| crystal | space group | theory | refractive index | linear birefringence |
|---|---|---|---|---|
| As1 Cs1 F4 | P21, monoclinic | r²SCAN, of the electrons alone, at long wavelengths | 1.468 | 0.062 |